First-principles data

compound; system; theory; remark; energy of the transition state less that on the clean surface, both relative to the gas [eV]
reaction Ru(Me-amd)2(CO)2* → Ru(Me-amd)(CO)2* + Me-amd* on Ru(10-15) precovered with 10.6 B per nm²; 1.69 nm² cell, Me-amd: N,N'-dimethylacetamidinate; optB88-vdW//rev-vdW-DF2; "the same calculation in rev-vdW-DF2 missed its lab check on clean surfaces' barriers; the surface itself rearranges; the search may have missed a lower arrangement of the layer; only an estimate, as no saddle converged; it binds differently on the clean surface"; 2.33